| Formula | Theory | Vertical position of Zr above the clean surface's outermost atoms [Å] | off-centre displacement of the zirconium atom [Å] | Shortest Zr–Cu distance [Å] | Bader net atomic charge Q(Zr) [e] | Maximum relaxation distance of any host atom [Å] |
|---|---|---|---|---|---|---|
| Zr in place of one Cu atom 2.1 Å below the Cu(111) surface | rev-vdW-DF2 | -1.79 | 0.26 | 2.61 | 1.38 | 0.35 |